Simulation summary

Formula; System; Functional; Remark; (+4/+2) charge transition level above the VBM of amorphous InGaZn4O7 [eV]
an O vacancy with 2 N in place of 2 O beside it near the interface of amorphous HfO2 on amorphous InGaZn4O7; 0.6 Å into the amorphous InGaZn4O7 from interface 1; r²SCAN; "one site in one model; the glass itself may hold the carrier; the defect moves or rebonds away from this site; includes a wider rearrangement of the stack; the same calculation in HSE06 missed its lab check"; 0.10